First-principles data

formula; symmetry; system; theory; remark; result
(CH3)2NNH2* → N(CH3)2* + NH2* on CH2CHCHCH2-precovered Ru(0001) (2.0 CH2CHCHCH2/nm²); -; periodic surface cell of 1.02 square nanometres; rev-vdW-DF2; this method missed its lab check on clean surfaces' barriers; "E_a from the adsorbed reactant 0.28 eV; ΔE_TS relative to the clean surface (gas-phase reference for both) 0.55 eV"
vacancy-compensated Y-doped Pca2₁ HfO2, Y on 6.25% of cation sites and vacancies on 1.56% of O sites; -; (111) film, -1% biaxial strain, Hf30Y2O63 SQS cell, homogeneous polarization switching via the tetragonal phase; DFT (r2SCAN); "the same calculation in r2SCAN+rVV10 missed its lab check; real films switch at far lower fields"; "intrinsic coercive field from the maximum slope of the switching path, forward 14.3 MV/cm; theoretical intrinsic coercivity from the steepest slope of the polarization-reversal path, backward 12.0 MV/cm"
Si–Si bond rupture in aqueous medium with F⁻ as the etching species (silicon represented by the cluster Si(SiH3)F2–SiH3); -; explicit solvation by 6 further H2O, 1 mol dm⁻³ etchant, by an associative mechanism; LC-ωPBE-D3(BJ)/SMD//B3LYP-D4; this method missed its lab check; "Gibbs free energy of activation ΔG‡ at 25 °C for the greatest climb from the reactants or any previously reached minimum (whether or not on the path) 76.8 kJ mol⁻¹; log10 of the Eyring rate constant per bond (s⁻¹) at 25 °C and 1 M etchant -0.7"
wurtzite gallium(III) nitride; No. 186; Be_i–Mn_Ga pair, charge +2, Cs symmetry, local vibrational mode: the 7th highest of 7, in a phonon gap; DFT (r2SCAN); -; "fractional contribution to the kinetic energy of the mode from one nitrogen atom located 1.64 Å from the defect beryllium 0.46; KE(defect Be)/KE(mode) 0.14; mode kinetic energy fraction on N at 1.68 Å from the defect Be atom (higher value of 2 such neighbors) 0.11; fractional contribution to the mode's kinetic energy from the smaller contributor of 2 nitrogen atoms 1.68 Å from the defect's beryllium 0.08; fractional contribution to the mode kinetic energy from a Ga neighbour 2.25 Å away from the Be of the defect 0.06; fraction of the mode's kinetic energy on a Ga atom 2.27 Å from the defect's Be atom (larger fraction of 2 such atoms) 0.03"
quartz (silicon dioxide); No. 154; Li_i–Ga_Si pair, charge +1, spin 1/2, about C1 symmetry, nucleus: Si with 4 O at 1.60 to 1.64 Å, 3.8 Å from the atom with the most spin; DD-PBE0 on HSE06 geometries; "HSE06, which gave the structure, may spread the hole too far; the isotropic part lacks core polarization"; "²⁹Si isotropic hf coupling (A_xx + A_yy + A_zz)/3 1.88 MHz; ²⁹Si dipolar hyperfine coupling T (A∥ = a_iso + 2T) -0.37 MHz"
C-type yttrium(III) oxide; -; V_O–Si_Y pair, charge +2, spin 1/2, on the Y site with 6 O at a mean 2.28 Å, about C1 symmetry, nucleus: O with 4 Y at 2.19 to 2.34 Å, 2.19 Å from the atom with the most spin; r²SCAN on HSE06 geometries; the sign means little, as η is near 1; ¹⁷O quadrupole coupling constant -0.82 MHz
short-circuited Pt(111)/Hf0.5Zr0.5O2(111)/Pt(111) capacitor with the film in the ferroelectric Pca2_1 phase; -; 6 cation planes thick, ordered alloy, fcc Pt strained to fit the film, abrupt single-domain model, polarization counted from cubic fluorite, with 1/2 O added and 1/2 H added for each outermost cation at its top interface, polarized toward the top interface; r²SCAN+rVV10; "not checked against measurements; an electrode reconstructed; an electrode reconstructed in the reference capacitor; includes any change in the interface's reconstruction"; ΔE_OH relative to the stoichiometric interface, O2 and H2 references at 0 K, uncorrected -2.32 eV per OH added
As2Se3 in the amorphous state; -; reaction As-As + H2 → As-H + H-As of one molecule with one As-As bond, at one 2.54 Å bond picked for a low product, with the attacked As bonded to 2 Se and 1 As, and the leaving As to 2 Se and 1 As at angles of 84° and 114° to the bond; PBE0-D3(BJ) on r²SCAN+rVV10 geometries; "the same calculation in r2SCAN+rVV10 missed its lab check on reaction energies; a learned potential made the glass"; energy change on reaction, starting from the free gas and the gas-free glass (negative when favoured) 0.12 eV
a-InGaO (In:Ga = 3:1); -; "In atom (neighbours O at 2.05, 2.10, 2.11, 2.12 and 2.32 Å; nearest metal In at 3.08 Å; 2.45 Å from the defect) at an O vacancy (charge +2; the missing O was bonded to 2 In and 1 Ga; nearest metals Ga at 2.3 Å, In at 2.5 Å, In at 2.5 Å, Ga at 2.6 Å and In at 2.9 Å)"; DFT (r2SCAN); "such values missed their lab check, which had only other elements; a learned potential made the glass"; "¹¹⁵In quadrupole coupling C_Q (eQV_zz/h) 351 MHz; asymmetry η_Q of the quadrupole coupling tensor 0.66"
substitutional F at the O site in amorphous In2O3; -; at an O position whose bonds to In were 2.12, 2.12, 2.18 and 2.25 Å long before the defect was created; DFT (r2SCAN); "a learned potential made the glass; not checked against measurements; one site in one model; one of its charges may have a lower form; the ion has left its site, so it's more like an interstitial near a neutral vacancy; in a larger cell the conduction band may take its electrons"; (1+/1−) defect level below the bottom of the conduction band -1.81 eV
F_O defect in a-Ga-Zn-O (Ga/Zn = 5/1); -; O site originally coordinated by two Ga (1.84, 1.86 Å) and one Zn (2.03 Å), Fermi level at the CBM, referenced to ½F2 and ½O2; HISS; "a learned potential made the glass; not checked against measurements; one site in one model; the ion has left its site, so it's more like an interstitial near a neutral vacancy"; defect formation energy, q = -1 -0.33 eV
H-covered Ge(110) surface, apart from the reacting sites; -; reaction B(CH3)3(g) → B(CH3)2* + CH3* (dissociative adsorption) at two bonded surface atoms (bare Ge and bare Ge), 1.36 nm² simulation cell; RPBE//r²SCAN+rVV10; r2SCAN+rVV10 missed its lab check on barriers; "activation barrier relative to the adsorbed state 1.21 eV; ΔE_TS with reactants at infinite separation as reference 1.46 eV; reverse activation energy 1.46 eV; overall energy barrier (largest rise from any state to a later one) 1.46 eV"